step in which adsorbed CH2C(O)CHCHCHCH and adsorbed O react to give adsorbed CHCHCHCHC(CH)O and adsorbed OH on Ir(211) by optB88-vdW//rev-vdW-DF2 (remark: the same calculation in rev-vdW-DF2 missed its lab check; a much lower path may exist) -> activation barrier from the separately adsorbed reactants 1.94 eV
the reaction Al(N(CH3)2)3* + IrF6* → Al(N(CH3)2)3F* + IrF5* on Al/Ir-terminated IrAl(110) by optB88-vdW//rev-vdW-DF2 (remark: the same calculation in rev-vdW-DF2 missed its lab check; the surface itself rearranges; only an estimate, as no saddle converged; the top lies below the separated reactants or products) -> activation barrier from the separately adsorbed reactants -0.02 eV
reaction Co(iPr-amd)* + H* → Co* + HiPr-amd* on Si-terminated CoSi2(111), HiPr-amd: N,N'-diisopropylacetamidine, iPr-amd: N,N'-diisopropylacetamidinate by r²SCAN+rVV10//rev-vdW-DF2 (remark: the same calculation in rev-vdW-DF2 missed its lab check; the saddle is only one stage's, and another may be higher; DFT didn't follow the whole path) -> activation barrier from the separately adsorbed reactants 1.07 eV
reaction MoCp2(NH)* + H* → MoCp(NH)* + CpH* on Mo/N-terminated β-Mo2N(001) by rev-vdW-DF2 (remark: this method missed its lab check; the program warned about an electronic state; a lower path, on which other bonds change too, may exist) -> activation barrier from the separately adsorbed reactants 1.40 eV
step in which adsorbed CH3OH and adsorbed O react to give adsorbed CH3O and adsorbed OH on Ru(10-11) by r²SCAN+rVV10//rev-vdW-DF2 (remark: the same calculation in rev-vdW-DF2 missed its lab check) -> activation barrier from the separately adsorbed reactants 0.25 eV
reaction Mo(CH2CHCH2)Cp(CO)2* + O* → MoCp(CO)2* + CH2CH(CH2)O* on Mo(321) by optB88-vdW//rev-vdW-DF2 (remark: the same calculation in rev-vdW-DF2 missed its lab check; the barrier may be far too high, as the path may not begin at the reactant's lowest pose; only an estimate, as no saddle converged) -> activation barrier from the separately adsorbed reactants 2.98 eV
reaction Rh(acac)* + O* → Rh* + CH3C(O)2CHC(CH3)O* on Rh(211), acac: acetylacetonate by RPBE//rev-vdW-DF2 -> activation barrier from the separately adsorbed reactants 2.00 eV
TiCl4* + Al* → TiCl3* + AlCl* on Al-terminated Al3Ti(110) by RPBE//rev-vdW-DF2 -> activation barrier from the separately adsorbed reactants 0.82 eV
step in which adsorbed CH2CHC and adsorbed O react to give adsorbed CHCHC and adsorbed OH on Co(0001) by rev-vdW-DF2 (remark: this method missed its lab check) -> activation barrier from the separately adsorbed reactants 1.20 eV
the reaction Al(CH3CH(CH2)CH3)2* + TaF5* → Al(CH3CH(CH2)CH3)2F* + TaF4* on Al-terminated Al3Ta(110) by rev-vdW-DF2 (remark: this method missed its lab check) -> activation barrier from the separately adsorbed reactants 0.01 eV
reaction W((CH3)3CN)2(N(CH3)2)2* + O* → W(CH3C(CH2)(CH3)N)((CH3)3CN)(N(CH3)2)2* + OH* on W(110) by r²SCAN+rVV10//rev-vdW-DF2 (remark: the same calculation in rev-vdW-DF2 missed its lab check) -> activation barrier from the separately adsorbed reactants 1.54 eV
the reaction Al(CH3)2Cl* + RuCl4* → Al(CH3)2Cl2* + RuCl3* on Al-terminated RuAl(100) by rev-vdW-DF2 (remark: this method missed its lab check; close to its periodic image, so may depend on the cell's size; further bonds break past the saddle) -> activation barrier from the separately adsorbed reactants 0.75 eV
reaction MoCl* + H* → Mo* + HCl* on Mo/Si-terminated tetragonal MoSi2(110) by optB88-vdW//rev-vdW-DF2 (remark: the same calculation in rev-vdW-DF2 missed its lab check; a lower minimum lies just before the saddle) -> activation barrier from the separately adsorbed reactants 2.12 eV
reaction Ru(EtCp)* + H* → Ru* + EtCpH* on Ru/Si-terminated CsCl-type RuSi(110), EtCpH: 1-ethylcyclopentadiene by RPBE//rev-vdW-DF2 (remark: the saddle has no imaginary mode on a rigid slab; close to its periodic image, so may depend on the cell's size; the saddle is only one stage's, and another may be higher; the barrier may be too low, as DFT didn't follow the whole path; DFT didn't follow the whole path) -> activation barrier from the separately adsorbed reactants 3.17 eV
CH3CH(CH3)O + NH3 → CH3CH(CH3)OH + NH2 reaction with all species adsorbed on N/Ti-terminated TiN(100) by rev-vdW-DF2 (remark: this method missed its lab check; the saddle has no imaginary mode on a rigid slab; the top lies below the separated reactants or products) -> activation barrier from the separately adsorbed reactants 0.78 eV
step in which adsorbed MoOCl4 and adsorbed SiCl3 react to give adsorbed MoOCl3 and adsorbed SiCl4 on Si-terminated Mo3Si(110) by optB88-vdW//rev-vdW-DF2 (remark: the same calculation in rev-vdW-DF2 missed its lab check) -> activation barrier from the separately adsorbed reactants 0.77 eV